{"compound": "CaAl2Te4", "space_group": "I422", "system": "(100) surface, 4.0 Å film", "method": "HSE06", "electron affinity χ [eV]": 3.17}
{"compound": "tetragonal SrPdAuAs2", "space_group": "P4/nmm", "method": "HSE06", "calculated bandgap [eV]": 0.00}
{"compound": "tetragonal Ti4MoCo3", "space_group": "P4/mmm", "system": "(110) face, d_slab = 8.5 Å", "method": "PBEsol", "DOS near E_F (about ±0.2 eV) [states/eV per atom]": 0.889}
{"compound": "TiCu2Al", "space_group": "Fm-3m", "system": "Ga substituting for Al, 1 in 8", "method": "PBEsol", "substitutional energy [eV]": 0.20}